DFT results

Q: What does r2SCAN+rVV10 give for C$_{26}$H$_{18}$N$_{4}$Ni (Cmc2$_{1}$)?
A: The longest C bond length in the first coordination shell is 1.432 Å.